Calculated properties

Formula; Space group; System; Functional; Total net spin on carbon atoms [electrons]; Total net spin on fluorine atoms [electrons]; Total net spin on silicon atoms [electrons]
4H-SiC; P6₃mc, No. 186; Si vacancy neighboring C-site F, 4H polytype, charge state +1, S = 1, at the hexagonal Si and quasi-cubic C sites, approximately Cs symmetry; HSE06; 1.90; 0.00; 0.10